## Pd₅CuSn₂ (Pbam, No. 55), neutral point defect V_Sn, relative to the pure elements, supercell of 32 atoms
DFT-r2SCAN results
formation energy: 2.08 eV

## Ga₄Al₂AsSb₅ (P1, No. 1), neutral point defect V_Sb (site 5 of 5), relative to the pure elements, supercell of 36 atoms
optB88-vdW results
remark: doubtful: it includes the strain energy of another functional's geometry
formation energy: 2.38 eV